GFN1-xTB (tight binding) run on trigonal W4S3Se5 (P3m1, no. 156), +1.2% biaxial strain in the (0001) plane (remark: doubtful: it relaxed to a cell whose proportions differ from the given one's by over 8%; without LO-TO splitting) finished: highest Γ-point phonon frequency = 412 cm-1
r²SCAN run on monoclinic SnMn2Se4 (P2/m, no. 10) (remark: without LO-TO splitting) finished: highest Γ-point phonon frequency = 231 cm-1
LDA run on tetragonal Cu2RhMg (P4/mmm, no. 123) (remark: without LO-TO splitting) finished: highest Γ-point phonon frequency = 354 cm-1
PET-OMat-S (machine-learned potential) run on PtCo4Pd (P2/m) (remark: without LO-TO splitting) finished: highest Γ-point phonon frequency = 283 cm-1
HSE06 run on TiW3 (Immm) (remark: without LO-TO splitting) finished: highest Γ-point phonon frequency = 306 cm-1
rVV10 run on Pb2NiF6 (P-3) (remark: without LO-TO splitting) finished: highest Γ-point phonon frequency = 400 cm-1
PBEsol run on KBiIn2I5Cl (P1) (remark: without LO-TO splitting) finished: highest Γ-point phonon frequency = 185 cm-1
PBEsol run on Sc3Se2S (Immm) (remark: without LO-TO splitting) finished: highest Γ-point phonon frequency = 372 cm-1
r²SCAN run on hexagonal Ta3Te4 (P63/m, no. 176) (remark: without LO-TO splitting) finished: highest Γ-point phonon frequency = 207 cm-1
r²SCAN run on tetragonal BVO4 (I41/amd, no. 141) (remark: without LO-TO splitting) finished: highest Γ-point phonon frequency = 1013 cm-1
N12 run on tetragonal ZnAgRbO2 (I4mm, no. 107) (remark: without LO-TO splitting) finished: highest Γ-point phonon frequency = 778 cm-1
PBEsol run on Ga2SbBi (I-42d) (remark: without LO-TO splitting) finished: highest Γ-point phonon frequency = 209 cm-1
HISS run on orthorhombic VMgO3 (Cmcm, no. 63), -3% uniaxial strain along [001], other dimensions held (remark: without LO-TO splitting) finished: highest Γ-point phonon frequency = 1062 cm-1
r²SCAN run on trigonal SnCd5S4Te2 (P3m1, no. 156), on the lattice of Cd5ZnS4Te2 (remark: without LO-TO splitting) finished: highest Γ-point phonon frequency = 310 cm-1
MACE-MPA-0 (machine-learned potential) run on trigonal Ta2SrBa3O9 (P-3m1, no. 164) (remark: without LO-TO splitting) finished: highest Γ-point phonon frequency = 801 cm-1
HSE12 run on ThCr2Si2-type Co2SrSi2, +1% biaxial strain in the (001) plane (remark: without LO-TO splitting) finished: highest Γ-point phonon frequency = 401 cm-1